[DFT-PBE] niobium(IV) carbide (space group F-43m, cubic), neutral Vac_C center, 32-atom cell, Nb-rich: formation energy E_f = 1.46 eV
[rev-vdW-DF2] molybdenum diboride (space group P6_3/mmc, hexagonal), neutral Vac_B center (site 2 of 3), 48-atom cell, B-rich (remark: doubtful: it includes the strain energy of another functional's geometry): formation energy E_f = 0.29 eV